Calculations on Ge_3≡Ge• + OH near the HfO<sub>2</sub>/Ge(001) interface (interface 2 (lower Ge(001) face in contact with HfO<sub>2</sub>), 0.6 Å into the Ge) with HISS (remark: one site in one model; one charge is only metastable; a lower structure may be missing; the passivant also bonds to other atoms; a nearby site is lower; a lower state of another sort isn't counted; its depth differs with its charge; the same calculation in HSE06 missed its lab check) yield an E<sub>t</sub> − E<sub>v</sub> (0/-1), Ge of 1.91 eV.